Calculated properties

When Sc8P3S4O in R-3m is calculated with hybrid DFT (HSE06), the mean density of states in a window of roughly ±0.4 eV centred on E_F is 0.317 states/eV per atom.
When Ga replacing Si (Ga_Si) in W2Si in I4/mcm (substituted fraction x = 1/8) is calculated with DFT (PBEsol), the mean density of states in a window of roughly ±0.4 eV centred on E_F is 0.600 states/eV per atom.
When Hf2Ag5Au3 in Amm2 is calculated with r2SCAN+SOC, the mean density of states in a window of roughly ±0.4 eV centred on E_F is 0.476 states/eV per atom.
When the neutral Ni vacancy (V_Ni) in PtNiGe in P4/nmm (24-atom supercell) is calculated with HSE12s, the mean density of states in a window of roughly ±0.4 eV centred on E_F is 0.139 states/eV per atom.
When In replacing Ga (In_Ga) in Mg2Rh5GaB2 in P4/mbm (substituted fraction x = 1/4) is calculated with r2SCAN+SOC, the mean density of states in a window of roughly ±0.4 eV centred on E_F is 0.269 states/eV per atom.
When the neutral I vacancy (V_I) in Sr2PtI in P21/m (32-atom supercell) is calculated with DFT (r2SCAN), the mean density of states in a window of roughly ±0.4 eV centred on E_F is 0.428 states/eV per atom.
We ran DFT (r2SCAN) on neutral Ti on the In site (Ti_In) in Ti3InO in Cmcm (30-atom supercell) and found that its mean density of states in a window of roughly ±0.4 eV centred on E_F is 0.672 states/eV per atom.
We ran r2SCAN+rVV10 on neutral Pd on the In site (Pd_In) in Mg3Pd4In2 in P-3m1 (36-atom supercell) and found that its mean density of states in a window of roughly ±0.4 eV centred on E_F is 0.346 states/eV per atom.
We ran DFT (PBEsol) on As replacing S (As_S) (4-fold site) in BaCo2S3 in Cmcm (substituted fraction x = 1/12) and found that its mean density of states in a window of roughly ±0.4 eV centred on E_F is 0.747 states/eV per atom, its spin polarization P close to the Fermi level is 4.83 %, its total spin moment per cell is 6.919 μ_B and its maximum local spin moment is 0.753 μ_B.
When Sc12TiIn3 in P4/mmm is calculated with DFT (r2SCAN), the mean density of states in a window of roughly ±0.4 eV centred on E_F is 1.357 states/eV per atom.
When neutral Al on the Cu site (Al_Cu) in YCu3Al2 in P6/mmm (54-atom supercell) is calculated with HSE12, the mean density of states in a window of roughly ±0.4 eV centred on E_F is 0.317 states/eV per atom.
We ran DFT (r2SCAN) on YMn2O6 in P-31m and found that its mean density of states in a window of roughly ±0.4 eV centred on E_F is 0.418 states/eV per atom, its spin polarization P close to the Fermi level is 98.83 % and its maximum local spin moment is 2.422 μ_B.